DFT results

At the scalar-relativistic MP2 level, an isolated pair of neutral Co and Sr atoms (lowest electronic state found, spin-unrestricted) (remark: unlike r2SCAN's) shows an excess of α over β electrons at an interatomic distance of 2.2 Å of 3.

According to BEEF-vdW on rev-vdW-DF2 geometries, an ordered monolayer of the alkyne C8H6 (R-C≡CH → RCC* + ½ H2, R = phenyl) on unmodified molybdenum (110) (4.09 molecules per nm², 2 per cell) (remark: this kind of calculation missed its lab check; such changes were mostly too negative) has a work function difference (coated minus uncoated) of -0.62 eV.

At the r²SCAN level, B in an interstitial position (B_i) in FeSi-type ruthenium monosilicide [P213] shows a Q_Bader(B), q = +3 of -1.09 e.

According to r²SCAN, a native N interstitial (N_i) in β-silicon nitride [P63/m] (charge +1, on the N site with 3 Si at 1.73 Å, atom: N with 1 N at 1.24 Å and 2 Si at 1.75 to 1.87 Å, bonded to the defect's own N) has a ground-state q_Bader(N) of -0.93 e.

According to ωB97X-D3(BJ), gaseous GeH2(OMe)2⁺ (doublet, cation of: dimethoxygermane) has a distance from the germanium centre to a ligand hydrogen atom of 1.518 Å, a center-to-ligand d_min(Ge–O) of 1.721 Å, a maximum Ge–O distance (central atom to ligand) of 1.984 Å, a H–Ge–H interatomic angle of 124 deg, a minimum bond angle θ(H–Ge–O) of 96 deg and a maximum H–Ge–O valence angle of 116 deg.

At the r2SCAN+rVV10 level, the band of the rock of CH3 bonded to N (the 2nd highest in wavenumber of 3 such; one mode per cell) at the reacting site after the step O-H* + SiMe2(NMe2)2 → O-SiMe2(NMe2)* + HNMe2 on hydroxylated monoclinic HfO2(-111), with 2.3 terminal OH and 2.3 bridging OH per nm² (1.3 nm² cell) (remark: not checked against measurements; the product may have lower forms) shows a surface-normal component of the infrared intensity per cell of 0.6 km/mol.

According to r2SCAN+rVV10, the etch step (*Ge)2SiF2 + F(g) → (*Ge)SiF3 + *Ge• (F• breaking the Si-Ge back bond, from the Si side; once the site has reacted with 1 F2; Ge in place of three of the site's Si neighbours) on Si(100)-(2×1):F with one F on each dimer atom (1.18 nm² cell) (remark: its electronic state is in doubt; the saddle covers only a later part of the step) has a zero-point vibrational energy correction to the reaction barrier from the path's starting geometry of 0.00 eV and a zero-point energy correction to the transition-state energy, relative to the separated reactants of 0.04 eV.

According to r²SCAN, N in an interstitial position (N_i) in monoclinic IGZO (InGaZnO4) [P2/m] (with its cations ordered, net spin 0 μB at charge +3 and 1 μB at charge +2) (remark: a lower electronic state was found; an unsure charge correction; such barriers missed their lab check, and real ones can be far lower) has an electron capture barrier from Marcus theory (initial charge state +3) of 0.09 eV, a hole capture barrier Eb (classical, CCD, initial charge state q = +2) of 0.29 eV and a hole capture barrier from Marcus theory (initial charge state +2) of 0.27 eV.